{"compound": "hexagonal GaN", "system": "cadmium-fluorine pair (Cd(Ga)–F(N)), charge 0, spin 1/2, about C1 symmetry, nucleus: N with 4 Ga at 1.95 to 1.96 Å, 1.96 Å from the atom with the most spin", "method": "DD-PBE0 on HSE06 geometries", "remark": "this charge is never the stable one", "¹⁴N isotropic hyperfine coupling constant [MHz]": 12.2, "¹⁴N dipolar HFCC A_dip (A∥ = A_iso + 2A_dip) [MHz]": 1.46, "e²Qq/h (¹⁴N) [MHz]": 0.17, "atomic spin population (Voronoi partitioning) [electrons]": 0.030}
{"compound": "wurtzite AlN", "space_group": "P63mc", "system": "Y on Al's site next to interstitial H, charge 0, spin 1/2, about Cs symmetry, nucleus: N with 3 Al at 1.87 Å and 1 Y at 2.22 Å, 2.28 Å from the atom with the most spin", "method": "PBEsol on HSE06 geometries", "remark": "this charge is never the stable one", "¹⁴N isotropic hyperfine coupling constant [MHz]": 4.57, "¹⁴N dipolar HFCC A_dip (A∥ = A_iso + 2A_dip) [MHz]": 2.36, "e²Qq/h (¹⁴N) [MHz]": -0.93, "atomic spin population (Voronoi partitioning) [electrons]": 0.043}
{"compound": "ordered Hf0.5Zr0.5O2", "space_group": "Pc, monoclinic", "system": "nitrogen-titanium pair (N(O)–Ti(Hf)), polar orthorhombic phase, Hf and Zr in alternate (001) planes, charge 0, spin 1/2, on the O site with 2 Hf and 1 Zr at a mean 2.11 Å, about C1 symmetry, nucleus: N with 1 Ti at 1.94 Å, 1 Hf at 2.26 Å and 1 Zr at 2.29 Å, part of the defect and with the most spin", "method": "DD-PBE0 on HSE06 geometries", "remark": "this charge is never the stable one", "¹⁴N isotropic hyperfine coupling constant [MHz]": 19.5, "¹⁴N dipolar HFCC A_dip (A∥ = A_iso + 2A_dip) [MHz]": 36.4, "e²Qq/h (¹⁴N) [MHz]": 5.48, "atomic spin population (Voronoi partitioning) [electrons]": 0.834}
{"compound": "h-BN", "system": "magnesium-nitrogen pair (Mg(B)–N(B)), at the measured lattice, charge +2, spin 1/2, about C1 symmetry, nucleus: N with 2 B at 1.43 Å and 1 Mg at 1.97 Å, with the most spin", "method": "PBEsol on HSE06 geometries", "¹⁴N isotropic hyperfine coupling constant [MHz]": 25.9, "¹⁴N dipolar HFCC A_dip (A∥ = A_iso + 2A_dip) [MHz]": 25.2, "e²Qq/h (¹⁴N) [MHz]": 2.86, "atomic spin population (Voronoi partitioning) [electrons]": 0.499}
{"compound": "beta-Si3N4", "space_group": "P63/m, hexagonal", "system": "magnesium-silicon pair (Mg(Si)–Si(N)), charge 0, spin 1/2, on the N site with 3 Si at a mean 1.73 Å, about Cs symmetry, nucleus: N with 3 Si at 1.75 to 1.87 Å and 1 Mg at 2.18 Å, 3.17 Å from the atom with the most spin", "method": "PBEsol on HSE06 geometries", "¹⁴N isotropic hyperfine coupling constant [MHz]": 5.77, "¹⁴N dipolar HFCC A_dip (A∥ = A_iso + 2A_dip) [MHz]": 0.51, "e²Qq/h (¹⁴N) [MHz]": -1.26, "atomic spin population (Voronoi partitioning) [electrons]": 0.014}
{"compound": "alpha-Al2O3", "space_group": "R-3c, rhombohedral", "system": "magnesium-nitrogen pair (Mg(Al)–N(O)), charge +3, spin 1/2, about C1 symmetry, nucleus: N with 2 O at 1.34 to 1.35 Å and 1 Mg at 2.11 Å, part of the defect and with the most spin", "method": "PBEsol on HSE06 geometries", "¹⁴N isotropic hyperfine coupling constant [MHz]": 24.3, "¹⁴N dipolar HFCC A_dip (A∥ = A_iso + 2A_dip) [MHz]": 35.2, "e²Qq/h (¹⁴N) [MHz]": 4.81, "atomic spin population (Voronoi partitioning) [electrons]": 0.580}